{"formula": "Pb2ZrTiO6", "sg": "P4/mmm", "xc": "SevenNet-0+D3(BJ) (machine-learned potential)", "wavenumber of the lowest-lying optical phonon at the Brillouin zone centre (negative if imaginary) [cm⁻¹]": -212.0}
{"formula": "MgHg4STe4", "sg": "I-4m2", "xc": "HSE06 hybrid DFT", "calculated Eg^dir [eV]": 0.571}